DFT results

phonons at Γ and the response to a field (r²SCAN+rVV10) run on BaSnS3 (Pnma) finished: εs (AMSET input) = 15.7, effective polar phonon energy = 31 meV
phonons at Γ and the response to a field (r²SCAN+rVV10) run on Mg3TeSe2 (#36), temperature: 600, bands: hse06, carriers: holes, doping: 19 finished: εs (AMSET input) = 7.0, effective polar phonon energy = 40 meV
phonons at Γ and the response to a field (r²SCAN+rVV10) run on SrLi2SiTe4 (#121) finished: εs (AMSET input) = 10.4, effective polar phonon energy = 22 meV
phonons at Γ and the response to a field (r²SCAN) run on AlSiP (#156), temperature: 600, bands: hse06, carriers: electrons, doping: 19 finished: εs (AMSET input) = 10.4, effective polar phonon energy = 58 meV
phonons at Γ and the response to a field (r²SCAN+rVV10) run on rutile GeO2 (P42/mnm) finished: εs (AMSET input) = 12.6, effective polar phonon energy = 87 meV
phonons at Γ and the response to a field (r²SCAN) run on chalcopyrite BeGeP2, temperature: 300, bands: hse06, carriers: holes, doping: 19 finished: εs (AMSET input) = 10.7, effective polar phonon energy = 46 meV
phonons at Γ and the response to a field (r²SCAN) run on Al2SrSiO3N2 (#19) finished: εs (AMSET input) = 10.6, effective polar phonon energy = 46 meV
phonons at Γ and the response to a field (r²SCAN+rVV10) run on AgPS (#62) finished: εs (AMSET input) = 11.0, effective polar phonon energy = 18 meV
phonons at Γ and the response to a field (r²SCAN+rVV10) run on BiScS3 (R3c) finished: εs (AMSET input) = 37.1, effective polar phonon energy = 32 meV
phonons at Γ and the response to a field (r²SCAN) run on cadmium beryllium sulfide (CdBeS2) (#122) finished: εs (AMSET input) = 8.9, effective polar phonon energy = 41 meV
phonons at Γ and the response to a field (r²SCAN+U) run on scandium titanium oxide (Sc2TiO5) (#36) finished: εs (AMSET input) = 17.8, effective polar phonon energy = 84 meV
phonons at Γ and the response to a field (r²SCAN+rVV10) run on K2SnO3 (Pnma) finished: εs (AMSET input) = 7.6, effective polar phonon energy = 44 meV
phonons at Γ and the response to a field (r²SCAN) run on sodium indium chloride (NaInCl3) (#4), temperature: 900, bands: hse06, carriers: electrons, doping: 19 finished: εs (AMSET input) = 16.5, effective polar phonon energy = 20 meV
phonons at Γ and the response to a field (r²SCAN) run on Zn3Te2Se (#9) finished: εs (AMSET input) = 10.3, effective polar phonon energy = 27 meV
phonons at Γ and the response to a field (r²SCAN+rVV10) run on wurtzite ZnTe, temperature: 600, bands: hse06, carriers: holes, doping: 19 finished: εs (AMSET input) = 10.0, effective polar phonon energy = 26 meV
phonons at Γ and the response to a field (r²SCAN) run on rock-salt MgSe (#225) finished: εs (AMSET input) = 17.2, effective polar phonon energy = 39 meV
phonons at Γ and the response to a field (r²SCAN+rVV10) run on ordered Mg0.2Cd0.8Se (#82) finished: εs (AMSET input) = 9.0, effective polar phonon energy = 26 meV
phonons at Γ and the response to a field (r²SCAN+rVV10) run on lutetium aluminum carbide (LuAl3C3) (#194) finished: εs (AMSET input) = 144.3, effective polar phonon energy = 59 meV
phonons at Γ and the response to a field (r²SCAN+rVV10) run on ordered InAs0.5P0.5 (#122), temperature: 600, carriers: holes, doping: 19 finished: εs (AMSET input) = 13.9, effective polar phonon energy = 35 meV
phonons at Γ and the response to a field (r²SCAN+rVV10) run on magnesium indium selenide (Mg2In2Se5) (#164) finished: εs (AMSET input) = 12.0, effective polar phonon energy = 26 meV
phonons at Γ and the response to a field (r²SCAN+rVV10) run on BiInTe (Pnma), temperature: 300, bands: hse06, carriers: holes, doping: 19 finished: εs (AMSET input) = 18.3, effective polar phonon energy = 17 meV
phonons at Γ and the response to a field (r²SCAN+rVV10) run on ordered Hg0.25Zn0.75Se (#31), temperature: 600, bands: hse06, carriers: holes, doping: 19 finished: εs (AMSET input) = 11.3, effective polar phonon energy = 22 meV
phonons at Γ and the response to a field (r²SCAN+rVV10) run on GaCdSbTe (#31), temperature: 300, bands: hse06, carriers: electrons, doping: 19 finished: εs (AMSET input) = 13.4, effective polar phonon energy = 22 meV
phonons at Γ and the response to a field (r²SCAN) run on copper cadmium chloride (Cu2CdCl4) (#111) finished: εs (AMSET input) = 7.5, effective polar phonon energy = 15 meV